Formula; Space group; System; Functional; Remark; Result
wurtzite CoO(0001) with 5.7 bridging OH per nm² (a model of cobalt's native oxide) versus amorphous SiO2 with 4.1 OH per nm²; -; "initial uptake of tricarbonyl(trimethylenemethane)ruthenium after the inhibitor acetic acid (100 Pa; a layer with a one-molecule gap in each cell wherever it stays), precursor supplied at 10 Pa"; transition-state theory on HSE06-D3(BJ)//r²SCAN+rVV10 (no better than guessing on published processes); "r2SCAN+rVV10 missed its lab check on sticking probabilities; first steps on ideal surfaces, not a film's selectivity; one patch of a glass that a learned potential made; the limits are for a further step that takes 1 s or no time; the reference surface relaxed to a lower form; the slab has a lower form; this approach missed its lab check on selectivity; uptake on oxidised Co may be too high"; "lower bound on log₁₀(r_Co,ox/r_SiO2) for oxidized Co at 250 °C -4.5; upper limit of the common logarithm of the ratio of the uptake rate on oxidized cobalt to that on SiO2 at 250 °C -1.5"
the reaction C2H2* → CHC* + H* on Ru(10-15); -; -; RPBE//rev-vdW-DF2; not checked against measurements; energy of reaction with all species adsorbed separately -0.55 eV
amorphous In-Ga-Zn-O (In:Ga:Zn = 2:1:1); -; "O atom (bonded to 1 In, 1 Ga and 2 Zn; 2.99 Å from the defect) at an O vacancy holding two H (charge 0; as two H on metals; the missing O was bonded to 2 In and 2 Zn; nearest metals Zn at 2.0 Å, In at 2.1 Å, In at 2.2 Å, Zn at 2.5 Å and Zn at 3.4 Å)"; HSE06 on r²SCAN geometries; "such values missed their lab check; a learned potential made the glass"; oxygen-17 quadrupolar coupling C_Q -1.23 MHz
adsorbed (CH3)3Ga on a bare Cu2O(111) surface; -; 0.81 intact molecules per nm²; r²SCAN+rVV10; "partly dissociated, with a bond stretched by over 18%; at best metastable, as a reacted form is lower in r2SCAN+rVV10"; "sum of the net atomic Bader charges over the adsorbate 0.20 e; vacuum energy level shift on adsorption -0.30 eV"
alpha-quartz SiO2; P3221; Cr on Si's site, charge -2, spin 2, about C2 symmetry, nucleus: O with 2 Si at 1.60 to 1.61 Å, 3.57 Å from the atom with the most spin, mean of 4 alike; r²SCAN on HSE06 geometries; in a test radical the isotropic part was over 25% off the all-electron value; "isotropic ¹⁷O hyperfine constant A_iso -0.87 MHz; ¹⁷O axial hyperfine parameter b with A∥ = a + 2b -0.28 MHz"
metal-insulator-metal stack (amorphous ZrO2, TiN(001) electrodes); -; "O atom (bonded to 3 Zr at 2.06 to 2.21 Å; 4.3 Å into the amorphous ZrO2 from the electrode's outer plane) in a stack"; r²SCAN ΔSCF; "atoms' shifts narrowly missed their lab check; one small model of the interface; the stack has a lower, rebuilt form; the oxide's binding energies are probably too high"; O 1s CEBE (zero at E_F, scale calibrated to one measured line) 530.97 eV
CuAl2; I4/mcm; unsupported (110) film with a thickness of 1.84 nm, made, 17 atomic layers, Al termination on both faces, as-cut d_12 = 1.35 Å to the subsurface Al layer, ordered N overlayer on the top face, coverage 4.9 atoms nm⁻²; RPBE on rescaled r²SCAN geometries; not checked against measurements; adsorption energy per N atom relative to ½ N2 (negative = bound, no ZPE) -0.58 eV
amorphous In-Ga-Zn-O (In:Ga:Zn = 5:1:3); -; "O atom (bonded to 2 In and 1 Zn; to 1 In and 2 Zn without the defect; 3.42 Å from the defect) at interstitial H (charge -1; as a hydroxyl; nearest metals Zn at 2.6 Å, In at 2.6 Å, Zn at 3.0 Å, In at 3.0 Å and In at 3.2 Å)"; LAK on r²SCAN geometries; "such values missed their lab check; a learned potential made the glass; it may ionize in a larger cell; metals trap two of the electrons, and in HSE06 such forms are almost never as stable as charge +1; includes a lasting rearrangement of the glass"; oxygen-17 quadrupolar coupling C_Q 3.96 MHz
Si0.5Ge0.5(100) with Si–OH and Ge–H on every dimer, alternating between the two sides of the row; -; etch step (*Ge)2(*GeH)Si(OH) + HCl(g) → (*Ge)2(*GeH)SiCl + H2O(g) (HCl replacing OH), site: Si, initial bonds: O 1.66 Å, Ge 2.39 Å, Ge 2.39 Å, Ge 2.46 Å, bond broken: 1.66 Å, cell area: 1.22 nm²; transition-state theory on r²SCAN+rVV10; "this method missed its lab check on barriers; one random arrangement of the alloy"; "log10(r/s⁻¹) for barrier crossing per vacant site from the gas at 1 Torr and 25 °C -5.2; log10(r/s⁻¹) for barrier crossing per vacant site from the gas at 1 Torr and 250 °C -1.9; log10(r/s⁻¹) for barrier crossing per vacant site from the gas at 1 Torr and 600 °C -0.2; log10 k (k in s⁻¹, reaction from the adsorbed state, 25 °C) -2.3; log10 k (k in s⁻¹, reaction from the adsorbed state, 250 °C) 4.0; log10 k (k in s⁻¹, reaction from the adsorbed state, 600 °C) 7.3"
m-ZrO2; -; substitutional W impurity at the Zr site, global-minimum configuration found for each charge state; HSE06; "the supercell may bias an open shell's anisotropy; not checked against measurements"; "ΔE_form at ε_vol = -1.5% (hydrostatic), q = +1, E_F at VBM -94 meV; ΔE_form at ε_vol = +1.5% (hydrostatic), q = +1, E_F at VBM 82 meV; change in defect formation energy at -2% biaxial strain in the (001) plane for charge state +1, with the Fermi level at the VBM -317 meV; change in defect formation energy at +2% biaxial strain in the (001) plane for charge state +1, with the Fermi level at the VBM 214 meV; change in defect formation energy at -1% strain under uniaxial stress along [100], charge state +1, Fermi level at the VBM -62 meV; change in defect formation energy at +1% strain under uniaxial stress along [100], charge state +1, Fermi level at the VBM 62 meV"
beta-Ga2O3; -; interstitial H atom adjacent to a substitutional In impurity at the Ga site, charge +1, at a 6-fold site of Ga, C1 symmetry, local vibrational mode: the 3rd highest of 3, a bend or wag of H across its bond to O; r²SCAN; may lie within the host's longitudinal optical band; Δω_harm (¹⁶O → ¹⁸O at an O site 1.00 Å from the defect H) -5.0 cm-1
pristine TiN(100); -; C6H6 adsorbed, 1.16 nm² supercell; transition-state theory on optB88-vdW//r²SCAN+rVV10; not checked against measurements; "Arrhenius E_des for intact molecular desorption at 250 °C 0.68 eV; log10 of the molecular desorption rate constant in s⁻¹ at 150 °C 7.2; log10 of the molecular desorption rate constant in s⁻¹ at 250 °C 8.8; log10 of the molecular desorption rate constant in s⁻¹ at 350 °C 9.8; log10 of the molecular desorption rate constant in s⁻¹ at 450 °C 10.5"